First-principles data

Task: estimate the r²SCAN+rVV10 result for ordered Mg0.25Cd0.5Zn0.25S (I-4, no. 82).
Answer: r2SCAN Boltzmann-transport lattice thermal conductivity κl along the best-conducting direction at room temperature 8.24 W/m-K